{"compound": "Fe9Co2Pt", "space_group": "P4/mmm", "system": "Ni substituting for Co, 1 in 4", "method": "DFT-PBEsol", "a [angstrom]": 3.998, "c lattice constant [angstrom]": 8.667, "average distance from the dopant site to its 8 nearest neighbors [angstrom]": 2.439, "relative variation of the volume per atom [%]": 0.054}
{"compound": "Ta2W5", "space_group": "C2/m", "method": "vdW-DF-cx", "D(E) averaged from about 0.4 eV below to about 0.4 eV above EF [states/eV per atom]": 0.432}
{"compound": "Zr6PtSb2", "space_group": "P31m, No. 157", "system": "Bi substitutional on Sb (Bi_{Sb}), 1 of 12 replaced", "method": "DFT-HSE06", "D(E) averaged from about 0.4 eV below to about 0.4 eV above EF [states/eV per atom]": 0.492}
{"compound": "Na3AuCo4O8", "space_group": "Imm2, No. 44", "method": "PET-OMAD-S (machine-learned potential)", "remark": "doubtful: the cell and its end members may not have kept one structure", "energy relative to the composition-weighted average of AuCoO2 and NaCoO2 in their P63/mmc forms [meV/atom]": 43.74}
{"compound": "CaLa4Ag5 (1 1 0)", "space_group": "P4/mmm, No. 123", "system": "5.2 Å thin film", "method": "DFT-r2SCAN", "surface formation energy [J m⁻²]": 0.78}
{"compound": "ZrNbMo", "space_group": "Imma", "system": "W substituting for Mo, 12.5% W", "method": "DFT-r2SCAN", "D(E) averaged from about 0.4 eV below to about 0.4 eV above EF [states/eV per atom]": 1.060}
{"compound": "CdSnZn2O4", "space_group": "Pm, No. 6", "system": "neutral Zn-site vacancy (V_{Zn}) (site 1 of 2), cell size N_atoms = 32", "method": "HSE06+D3(BJ)", "remark": "doubtful: a label or description may not fit the structure that was computed", "calculated width of the largest electronic gap close to EF [eV]": 1.026, "calculated E_gap (HOMO-LUMO) [eV]": 1.026}
{"compound": "In2Ga4As5Sb", "space_group": "Pm, No. 6", "system": "neutral As-site vacancy (V_{As}) (site 2 of 5), 48-atom supercell, elemental reference states", "method": "DFT-HSE06", "remark": "doubtful: it includes the strain energy of another functional's geometry", "formation energy [eV]": 3.06}
{"compound": "La3Mn2N5", "space_group": "Immm, No. 71", "method": "PET-OMat-S (machine-learned potential)", "remark": "not the ground state", "formation energy [eV/atom]": -1.06}
{"compound": "ZrCo3B2", "space_group": "R-3m", "system": "Hf substituting for Zr (site 1 of 2), 1 in 6", "method": "DFT-PBEsol", "substitution energy [eV]": -0.10}
{"compound": "YSc2H3I6", "space_group": "Cm, No. 8", "method": "HISS+SOC", "hole effective mass mh* harmonically averaged over directions [m_e]": 1.565}
{"compound": "rhombohedral BiFeO3", "space_group": "R3c, No. 161", "system": "Li substitutional on Fe (Li_{Fe}), 1 of 8 replaced", "method": "TASK", "total magnetic moment per cell [Bohr magnetons]": 3, "max. atomic spin moment ms [Bohr magnetons]": 4.120}
{"compound": "Be2Si2NAs3", "space_group": "C2, No. 5", "method": "evGW@r2SCAN", "calculated band gap [eV]": 1.54}
{"compound": "Mo3InS3", "space_group": "P6_3/m, No. 176", "method": "DFT (LDA)", "remark": "doubtful: it includes the strain energy of another functional's geometry", "formation energy [eV/atom]": -0.60}
{"compound": "MoIr3", "space_group": "P63/mmc", "system": "(0001) surface, 6.6 Å film", "method": "DFT-r2SCAN", "D(E) averaged from about 0.2 eV below to about 0.2 eV above EF [states/eV per atom]": 0.597}
{"compound": "Bi3AsS3", "space_group": "P2_1/m, No. 11", "system": "neutral As-site vacancy (V_{As}), 28-atom supercell, elemental reference states", "method": "SCAN", "remark": "doubtful: it includes the strain energy of another functional's geometry", "formation energy [eV]": 1.35}
{"compound": "Cu2CoBr4 (1 0 1)", "space_group": "I-42m, No. 121", "system": "14.8 Å thin film", "method": "r2SCAN+rVV10", "max. atomic spin moment ms [Bohr magnetons]": 2.467}
{"compound": "Fe4RhPd4", "space_group": "I4/mmm, No. 139", "method": "DFT-PBEsol", "D(E) averaged from about 0.4 eV below to about 0.4 eV above EF [states/eV per atom]": 1.029, "near-EF spin polarization [%]": -42.37, "max. atomic spin moment ms [Bohr magnetons]": 2.974}
{"compound": "VCo2NiSi5", "space_group": "P3m1, No. 156", "method": "DFT-HSE06", "D(E) averaged from about 0.2 eV below to about 0.2 eV above EF [states/eV per atom]": 0.185}
{"compound": "Ga4Al4P5As3", "space_group": "Pmm2, No. 25", "system": "neutral P-on-Ga antisite (P_{Ga}) (site 2 of 4), cell size N_atoms = 32", "method": "optPBE-vdW", "remark": "doubtful", "total magnetic moment per cell [Bohr magnetons]": 0.217, "max. atomic spin moment ms [Bohr magnetons]": 0.027}
{"compound": "ScTe3", "space_group": "Cmcm, No. 63", "system": "ultrathin sheet, 2-layer stack", "method": "N12-SX", "D(E) averaged from about 0.2 eV below to about 0.2 eV above EF [states/eV per atom]": 0.172}
{"compound": "SrCuAs", "space_group": "P-6m2, No. 187", "method": "DFT-PBEsol", "D(E) averaged from about 0.4 eV below to about 0.4 eV above EF [states/eV per atom]": 0.249, "shear modulus (VRH average) [GPa]": 42.26, "Young's modulus (Voigt–Reuss–Hill average) [GPa]": 104.3, "C11 [GPa]": 148.5, "C12 [GPa]": 48.24, "C13 [GPa]": 27.10}
{"compound": "In3Ga3PAs5", "space_group": "Cm", "method": "r2SCAN+D3(BJ)-ATM", "formation energy [eV/atom]": -0.38}
{"compound": "Ca2MgO3 (11-20)", "space_group": "P-3m1, No. 164", "system": "4.9 Å thin film", "method": "r2SCAN+D3(BJ)", "surface formation energy [J m⁻²]": 2.03}